First-principles data

At the r²SCAN+rVV10 level, orthorhombic LiZn2InTe4 [P2221] shows a net magnetic moment of 0.00 μB/atom.
According to r²SCAN+U, Ba4Fe3V(SO4)8 [P-1] (remark: the magnetic order is undecided) has a net magnetic moment of 0.19 μB/atom.